Computed values

CsKAgSbCl6 in F-43m; r²SCAN; reciprocal of the direction-averaged inverse hole effective mass 0.396 m_e
InGa5Te6, sheet; r2SCAN+D3(BJ); reciprocal of the direction-averaged inverse hole effective mass 0.380 m_e
ordered In1.5Al0.5O3 in R3; GGA-PBEsol (remark: doubtful); reciprocal of the direction-averaged inverse hole effective mass 1.657 m_e
Bi5SbSeTe8, freestanding sheet, under an in-plane biaxial strain of -2%; GGA-PBEsol; reciprocal of the direction-averaged inverse hole effective mass 0.308 m_e; strain energy 6.202 meV/atom; average in-plane stress σ_2D (+ tensile, − compressive) -1.592 N/m
Cs3Cl2Br in Immm; vdW-DF-cx (remark: doubtful); reciprocal of the direction-averaged inverse hole effective mass 1.661 m_e
Ba3HfTi2O9 in P4/mmm; PBE+U (remark: doubtful); reciprocal of the direction-averaged inverse hole effective mass 1.206 m_e
HfS2 (hafnium disulfide), freestanding sheet; revPBE; reciprocal of the direction-averaged inverse hole effective mass 0.239 m_e
RuO4 (ruthenium tetroxide) in C2/c, at 6 GPa; r2SCAN+D3(BJ); reciprocal of the direction-averaged inverse hole effective mass 1.543 m_e